First-principles data

Crystal  Space group  Method  Remark  Heat of formation [eV/atom]
Sn4Sb3As  Pm-3m  SCAN  doubtful: it includes the strain energy of another functional's geometry  0.0
rhombohedral ZnCSe₃  R3̄c, rhombohedral  PBE+D4  doubtful: it includes the strain energy of another functional's geometry  0.3
TiIr3  I4/mmm  revPBE  doubtful: it includes the strain energy of another functional's geometry  -0.6
Cu3Al2InO6  C2/m  revPBE+D3  doubtful: it includes the strain energy of another functional's geometry  -1.7